Calculated properties

Holes in tetragonal WCaBa₂O₆ in I4/m was studied in HSE06 + spin-orbit coupling, where its highest power factor over relaxation time (300 K) equals 33 ×10¹⁰ W/(m K² s), its highest power factor over relaxation time (600 K) equals 48 ×10¹⁰ W/(m K² s) and its highest power factor over relaxation time (900 K) equals 53 ×10¹⁰ W/(m K² s).

Electron carriers in monoclinic SnZnCu₂Te₃Se in Cm was studied in HSE06 + spin-orbit coupling, where its highest power factor over relaxation time (with a coefficient of at least 100 microvolt per K, 300 K) equals 2.0 ×10¹⁰ W/(m K² s), its highest power factor over relaxation time (with a coefficient of at least 100 microvolt per K, 600 K) equals 9.2 ×10¹⁰ W/(m K² s) and its highest power factor over relaxation time (with a coefficient of at least 100 microvolt per K, 900 K) equals 20 ×10¹⁰ W/(m K² s).

Within HSE06 + spin-orbit coupling, electron carriers in monoclinic ZrBaGe₂O₇ in C2 is found to have a highest power factor over relaxation time (300 K) of 2.8 ×10¹⁰ W/(m K² s), a highest power factor over relaxation time (600 K) of 7.6 ×10¹⁰ W/(m K² s) and a highest power factor over relaxation time (900 K) of 13 ×10¹⁰ W/(m K² s).

Holes in trigonal NaKSO₄ in P3m1 was studied in HSE06 + spin-orbit coupling (remark: The holes are so heavy that they may hop rather than move in bands, which the calculation assumes), where its highest power factor over relaxation time (300 K) equals 18 ×10¹⁰ W/(m K² s), its highest power factor over relaxation time (600 K) equals 19 ×10¹⁰ W/(m K² s) and its highest power factor over relaxation time (900 K) equals 18 ×10¹⁰ W/(m K² s).

Holes in monoclinic CdAg₄Ge₂S₇ in Cc was studied in HSE06 + spin-orbit coupling, where its highest power factor over relaxation time (300 K) equals 7.2 ×10¹⁰ W/(m K² s), its highest power factor over relaxation time (600 K) equals 11 ×10¹⁰ W/(m K² s) and its highest power factor over relaxation time (900 K) equals 11 ×10¹⁰ W/(m K² s).

Within r²SCAN + spin-orbit coupling, electron carriers in cubic Ba₄NaB₃N₆ in Im3̄m is found to have a highest power factor over relaxation time (300 K) of 12 ×10¹⁰ W/(m K² s), a highest power factor over relaxation time (600 K) of 39 ×10¹⁰ W/(m K² s) and a highest power factor over relaxation time (900 K) of 68 ×10¹⁰ W/(m K² s).

Holes in monoclinic AgGaSe₂O₈ in C2/m was studied in HSE06 + spin-orbit coupling (remark: The holes are so heavy that they may hop rather than move in bands, which the calculation assumes), where its highest power factor over relaxation time (300 K) equals 12 ×10¹⁰ W/(m K² s), its highest power factor over relaxation time (600 K) equals 11 ×10¹⁰ W/(m K² s) and its highest power factor over relaxation time (900 K) equals 11 ×10¹⁰ W/(m K² s).

Within HSE06 + spin-orbit coupling, electron carriers in orthorhombic HgGeSe in Pmn2₁ is found to have a highest power factor over relaxation time (with a coefficient of at least 100 microvolt per K, 300 K) of 6.7 ×10¹⁰ W/(m K² s), a highest power factor over relaxation time (with a coefficient of at least 100 microvolt per K, 600 K) of 19 ×10¹⁰ W/(m K² s) and a highest power factor over relaxation time (with a coefficient of at least 100 microvolt per K, 900 K) of 49 ×10¹⁰ W/(m K² s).

Within HSE06 + spin-orbit coupling, electron carriers in cubic TiCa₆O₈ in Fm3̄m is found to have a highest power factor over relaxation time (300 K) of 14 ×10¹⁰ W/(m K² s), a highest power factor over relaxation time (600 K) of 29 ×10¹⁰ W/(m K² s) and a highest power factor over relaxation time (900 K) of 33 ×10¹⁰ W/(m K² s).

Holes in orthorhombic SnSr₂O₄ in Cmce was studied in r²SCAN + spin-orbit coupling (remark: The holes are so heavy that they may hop rather than move in bands, which the calculation assumes), where its highest power factor over relaxation time (300 K) equals 14 ×10¹⁰ W/(m K² s), its highest power factor over relaxation time (600 K) equals 18 ×10¹⁰ W/(m K² s) and its highest power factor over relaxation time (900 K) equals 19 ×10¹⁰ W/(m K² s).

Within HSE06 + spin-orbit coupling, electrons in Sr2WN3 in P-1 is found to have a highest power factor over relaxation time (300 K) of 7.0 ×10¹⁰ W/(m K² s), a highest power factor over relaxation time (600 K) of 19 ×10¹⁰ W/(m K² s) and a highest power factor over relaxation time (900 K) of 30 ×10¹⁰ W/(m K² s).

Within HSE06 + spin-orbit coupling, holes in β-AlGaO₃ is found to have a highest power factor over relaxation time (300 K) of 20 ×10¹⁰ W/(m K² s), a highest power factor over relaxation time (600 K) of 35 ×10¹⁰ W/(m K² s) and a highest power factor over relaxation time (900 K) of 40 ×10¹⁰ W/(m K² s).

Holes in monoclinic Al₂Cu₂TeSe₃ in C2 was studied in r²SCAN + spin-orbit coupling, where its highest power factor over relaxation time (300 K) equals 13 ×10¹⁰ W/(m K² s), its highest power factor over relaxation time (600 K) equals 38 ×10¹⁰ W/(m K² s) and its highest power factor over relaxation time (900 K) equals 54 ×10¹⁰ W/(m K² s).

Within HSE06 + spin-orbit coupling, electrons in S in P3221 is found to have a highest power factor over relaxation time (300 K) of 14 ×10¹⁰ W/(m K² s), a highest power factor over relaxation time (600 K) of 26 ×10¹⁰ W/(m K² s) and a highest power factor over relaxation time (900 K) of 36 ×10¹⁰ W/(m K² s).

Holes in orthorhombic VMgLiO₄ in Cmcm was studied in HSE06 + spin-orbit coupling, where its highest power factor over relaxation time (300 K) equals 13 ×10¹⁰ W/(m K² s), its highest power factor over relaxation time (600 K) equals 34 ×10¹⁰ W/(m K² s) and its highest power factor over relaxation time (900 K) equals 49 ×10¹⁰ W/(m K² s).

Within r²SCAN + spin-orbit coupling, holes in tetragonal Cu₂BaO₂ in I4₁/amd is found to have a highest power factor over relaxation time (300 K) of 5.4 ×10¹⁰ W/(m K² s), a highest power factor over relaxation time (600 K) of 13 ×10¹⁰ W/(m K² s) and a highest power factor over relaxation time (900 K) of 20 ×10¹⁰ W/(m K² s).

Within HSE06 + spin-orbit coupling, holes in orthorhombic InCuTeS in I2₁2₁2₁ is found to have a highest power factor over relaxation time (with a coefficient of at least 100 microvolt per K, 300 K) of 4.5 ×10¹⁰ W/(m K² s) and a highest power factor over relaxation time (with a coefficient of at least 100 microvolt per K, 600 K) of 30 ×10¹⁰ W/(m K² s).

Holes in monoclinic Ge₂OF₄ in Cc was studied in HSE06 + spin-orbit coupling (remark: The holes are so heavy that they may hop rather than move in bands, which the calculation assumes), where its highest power factor over relaxation time (300 K) equals 5.7 ×10¹⁰ W/(m K² s), its highest power factor over relaxation time (600 K) equals 11 ×10¹⁰ W/(m K² s) and its highest power factor over relaxation time (900 K) equals 13 ×10¹⁰ W/(m K² s).

Within HSE06 + spin-orbit coupling, electron carriers in monoclinic Zn₂Ge₃O₈ in C2/m is found to have a highest power factor over relaxation time (300 K) of 2.3 ×10¹⁰ W/(m K² s), a highest power factor over relaxation time (600 K) of 6.3 ×10¹⁰ W/(m K² s) and a highest power factor over relaxation time (900 K) of 11 ×10¹⁰ W/(m K² s).

Within HSE06 + spin-orbit coupling, holes in monoclinic HgMgS₂ in Cm is found to have a highest power factor over relaxation time (300 K) of 8.4 ×10¹⁰ W/(m K² s), a highest power factor over relaxation time (600 K) of 26 ×10¹⁰ W/(m K² s) and a highest power factor over relaxation time (900 K) of 45 ×10¹⁰ W/(m K² s).

Electron carriers in orthorhombic Al₄CaBaO₈ in Imm2 was studied in HSE06 + spin-orbit coupling, where its highest power factor over relaxation time (300 K) equals 2.6 ×10¹⁰ W/(m K² s), its highest power factor over relaxation time (600 K) equals 7.4 ×10¹⁰ W/(m K² s) and its highest power factor over relaxation time (900 K) equals 13 ×10¹⁰ W/(m K² s).

Within r²SCAN + spin-orbit coupling, holes in monoclinic TlBSe₃ in Cc (remark: The undoped crystal's own electrons and holes change the coefficient by 10 μV/K or more up to 10¹⁸ per cm³ at 900 K, and the second set's often at heavier doping and lower temperature too. Those values hang on the gap, and on giving electrons and holes the same relaxation time. r2SCAN usually makes a gap too narrow. HSE06 gives these bands a gap of 1.56 eV) is found to have a highest power factor over relaxation time (300 K) of 5.6 ×10¹⁰ W/(m K² s), a highest power factor over relaxation time (600 K) of 14 ×10¹⁰ W/(m K² s) and a highest power factor over relaxation time (900 K) of 21 ×10¹⁰ W/(m K² s).

Electron carriers in tetragonal Ba₉Ge₄O in I4/m was studied in HSE06 + spin-orbit coupling, where its highest power factor over relaxation time (with a coefficient of at least 100 microvolt per K, 300 K) equals 5.1 ×10¹⁰ W/(m K² s).

Within r²SCAN + spin-orbit coupling, holes in rock salt CdS in Fm3̄m (remark: The undoped crystal's own electrons and holes change the coefficient by 10 μV/K or more up to 10¹⁸ per cm³ at 600 K and up to 10¹⁹ at 900 K, and the second set's often at heavier doping and lower temperature too. Those values, of which some even have their sign reversed, hang on the gap, and on giving electrons and holes the same relaxation time. r2SCAN usually makes a gap too narrow. HSE06 gives these bands a gap of 1.23 eV) is found to have a highest power factor over relaxation time (300 K) of 130 ×10¹⁰ W/(m K² s), a highest power factor over relaxation time (600 K) of 220 ×10¹⁰ W/(m K² s) and a highest power factor over relaxation time (900 K) of 290 ×10¹⁰ W/(m K² s).